First-principles data

* Cs3TlCu2Br8 [P-3m1]: HSE06 calculated band gap 0.45 eV
* CdCl2-type cadmium bromide: GW (G0W0 from r2SCAN) calculated band gap 4.85 eV; vs measured: band gap = 4.5 eV